{"compound": "gaseous Te(SiMe3)F", "system": "name: fluoro(trimethylsilyl)tellurium", "method": "G0W0@ωB97X-D3(BJ)//ωB97X-D3(BJ)", "remark": "not checked against measurements", "E_B of occupied level 14 (numbered from the HOMO, degenerate levels grouped) [eV]": 22.4, "E_B of occupied level 15 (numbered from the HOMO, degenerate levels grouped) [eV]": 23.4, "E_B of occupied level 16 (numbered from the HOMO, degenerate levels grouped) [eV]": 35.1}
{"compound": "gaseous Zn(iPr)2", "system": "name: diisopropylzinc", "method": "G0W0@ωB97X-D3(BJ)//ωB97X-D3(BJ)", "remark": "not checked against measurements", "E_B of occupied level 14 (numbered from the HOMO, degenerate levels grouped) [eV]": 22.0, "E_B of occupied level 15 (numbered from the HOMO, degenerate levels grouped) [eV]": 24.3}